Within r2SCAN+U, LiFeF6 (P4_2nm, #102) is found to have a formation energy from the elements of -2.18 eV per atom. Within r2SCAN meta-GGA, YPdSb (P6_3mc, #186) is found to have a formation energy from the elements of -1.19 eV per atom. Within DFT (PBE), KBaVS4 (P2_1/m, #11) is found to have a formation energy from the elements of -1.41 eV per atom. GeBrCl (Pmn2_1, #31) was studied in rev-vdW-DF2, where its formation energy from the elements equals -0.73 eV per atom. Within r2SCAN meta-GGA, LaSc3O6 (P63/m) is found to have a formation energy from the elements of -3.75 eV per atom. Within r2SCAN meta-GGA, Ca3ZnS3Br2 (P3m1, #156) is found to have a formation energy from the elements of -1.97 eV per atom. Ca5Sb3 (P63/mcm) was studied in r2SCAN+rVV10, where its formation energy from the elements equals -1.19 eV per atom. Within r2SCAN+rVV10, Ag3NbSe4 (P-43m, #215) is found to have a formation energy from the elements of -0.44 eV per atom. monoclinic MnSb2S4 (C2/m) was studied in r2SCAN+rVV10, where its formation energy from the elements equals -0.47 eV per atom. Within r2SCAN+rVV10, BaCa2As2 (P-3m1, #164) is found to have a formation energy from the elements of -1.42 eV per atom. CdIrTe2Cl (Pca21) was studied in r2SCAN+rVV10, where its formation energy from the elements equals -0.60 eV per atom. CeTa4B5 (Cmmm, #65) was studied in DFT (PBE), where its formation energy from the elements equals -0.72 eV per atom. In experiments on BaCl2(H2O)2 (P21/c), the formation enthalpy is -349 kcal/mol (291 K). BaCl2·2H2O (P4/nmm, #129) was studied in r2SCAN meta-GGA, where its formation energy from the elements equals -1.66 eV per atom. KRh2P2 (I4/mmm) was studied in r2SCAN+rVV10, where its formation energy from the elements equals -0.83 eV per atom. NpPd2Al3 (P6/mmm, #191) was studied in DFT (PBE), where its formation energy from the elements equals -0.56 eV per atom. Within r2SCAN meta-GGA, FeVF6 (R-3, #148) is found to have a formation energy from the elements of -2.96 eV per atom.